Computed values

transition-state theory on r²SCAN+rVV10 run on Si(100)-(2×1):Cl with one Cl per dimer atom, reaction Hf(MeCp)2Me(OMe) → HfC13H17O(Cl)* + CH3* (in which the surface's Si-Cl bond parts, with what it took from the surface in brackets; Hf(MeCp)2Me(OMe) = methoxo(methyl)bis(methylcyclopentadienyl)hafnium), A = 1.18 nm², P = 10 Pa (remark: this method missed its lab check on sticking probabilities; a product has no bond to the surface, and might desorb; with estimated vibrations) finished: log₁₀ of the net reaction rate per surface site (s⁻¹) at 150 °C, side reactions ignored = -17.6, log₁₀ of the net reaction rate per surface site (s⁻¹) at 250 °C, side reactions ignored = -14.8, log₁₀ of the net reaction rate per surface site (s⁻¹) at 350 °C, side reactions ignored = -12.9, log₁₀ of the net reaction rate per surface site (s⁻¹) at 450 °C, side reactions ignored = -11.4
transition-state theory on r²SCAN+rVV10 run on bare NiAl(110), (cyclopentadienyl)tris(dimethylamido)hafnium adsorbed, 0.92 nm² cell (remark: not checked against measurements; crowded by its periodic images) finished: activation energy for molecular desorption from the Arrhenius equation at 250 °C = 1.30 eV, log₁₀ of the Arrhenius prefactor for desorption of the intact molecule, in s⁻¹, at 250 °C = 23.3, log10(k_des/s⁻¹) for molecular desorption at 150 °C = 7.8, log10(k_des/s⁻¹) for molecular desorption at 250 °C = 10.8, log10(k_des/s⁻¹) for molecular desorption at 350 °C = 12.8
HSE06-D3(BJ)//r²SCAN+rVV10 run on amorphous Si2N2O with 1.7 NH2, 3.4 OH and 3.4 NH per nm², reaction O-H* + Hf(MeCp)2Me(OMe) → O-Hf(MeCp)2Me* + MeOH (Hf(MeCp)2Me(OMe) = methoxo(methyl)bis(methylcyclopentadienyl)hafnium), 1.18 nm² cell (remark: not checked against measurements; its edge-sharing tetrahedra may be unusually reactive; one patch of a glass that a learned potential made; the slab has a lower form) finished: energy change of reaction from isolated reactants to adsorbed products = -0.83 eV, E(separated products) − E(separated reactants) = -0.83 eV, desorption energy of the gaseous by-product = 0.00 eV
transition-state theory on rev-vdW-DF2//r²SCAN+rVV10 run on a-HfO2 with an OH site density of 6.7 sites/nm², reaction [C4H9S]* + LaCp3 → C5H5* + [C4H9S]La(C5H5)2* (LaCp3 = tris(cyclopentadienyl)lanthanum) at a full inhibitor layer of butanethiol (bound by BuSH + OH* → C4H9S* + H2O; 3.3 per nm²), A = 1.19 nm², P = 10 Pa (remark: not checked against measurements; an unconfirmed saddle; in the adsorbed product the ligand only bridges to the surface; one patch of a glass that a learned potential made; with estimated vibrations) finished: log10 of the reverse rate constant in s⁻¹ at 250 °C = 7.6